RPBE at r2SCAN's lattice gives the silicon–vacancy complex (Si_Hf–Va_O) in monoclinic HfO2 (P21/c, #14) (charge -1, at a 3-fold site of O, C1 symmetry, atom: the defect's Si, with 2 O and 1 Hf as neighbours) a highest single-atom vibrational wavenumber with all other atoms frozen of 449 cm⁻¹.
HSE06 at r2SCAN's lattice predicts that the silicon–oxygen complex (Si_C–O_i) in 4H-SiC (P63mc, #186) (4H polytype, charge -2, Cs symmetry, atom: the defect's O, with 3 Si as neighbours) has a highest single-atom vibrational wavenumber with all other atoms frozen of 697 cm⁻¹.
DFT (r2SCAN) gives the zinc–fluorine complex (Zn_Si–F_i) in Si-I (charge 0, Cs symmetry, atom: the defect's F, with 1 Si and 1 Zn as neighbours) a highest single-atom vibrational wavenumber with all other atoms frozen of 633 cm⁻¹, a second-highest vibrational wavenumber from the single-atom partial Hessian (all other atoms frozen) of 162 cm⁻¹ and a ν̃_E (softest axis, all other atoms fixed) of 119 cm⁻¹.
DFT (r2SCAN) gives the carbon–hydrogen complex (C_O–H_i) in quartz (SiO2) (P3221, #154) (charge +1, C1 symmetry, atom: the defect's H, with 1 C as neighbours) a highest single-atom vibrational wavenumber with all other atoms frozen of 3000 cm⁻¹, a second-highest vibrational wavenumber from the single-atom partial Hessian (all other atoms frozen) of 973 cm⁻¹ and a ν̃_E (softest axis, all other atoms fixed) of 619 cm⁻¹.
RPBE at r2SCAN's lattice gives a nitrogen self-interstitial in β-Si3N4 (P63/m, #176) (charge -3, C3h symmetry, atom: the defect's N, with 3 Si as neighbours) a highest single-atom vibrational wavenumber with all other atoms frozen of 858 cm⁻¹.